Ta(CH3O)2N* decomposition to Ta(CH3O)2* + N* on the N termination of ε-TaN(10-11) / rev-vdW-DF2 / Ta-N separation at the saddle point for the dissociating bond 3.38 angstrom / magnitude of the imaginary vibrational wavenumber at the saddle point, slab kept rigid 12 cm-1 / transition-state net Bader charge of the adsorbate -0.76 e / ZPE(TS) − ZPE(reactant state) -0.03 eV